Calculated properties

We ran r2SCAN ΔSCF on a metal with a share of the trapped electrons at an O vacancy (charge 0) in underdense amorphous InGaZnO4 of density 5.53 g/cm³ (remark: not checked against measurements; a learned potential made the glass; some sites may ionize in a larger cell; some sites include a lasting rearrangement of the glass) and found that its core-level Ga 2p binding-energy shift (relative to its element's mean in the defect-free film, mean over 22 sites where that is Ga) is -0.48 eV, its core-level Ga 2p binding-energy shift (relative to its element's mean in the defect-free film, lowest of 22 sites where that is Ga) is -1.22 eV, its core-level Ga 2p binding-energy shift (relative to its element's mean in the defect-free film, highest of 22 sites where that is Ga) is 0.27 eV, its scatter (1σ) of the core-level Ga 2p binding-energy shift (over 22 sites where that is Ga) is 0.32 eV, its core-level In 3d binding-energy shift (relative to its element's mean in the defect-free film, mean over 25 sites where that is In) is -0.30 eV and its core-level In 3d binding-energy shift (relative to its element's mean in the defect-free film, lowest of 25 sites where that is In) is -1.34 eV.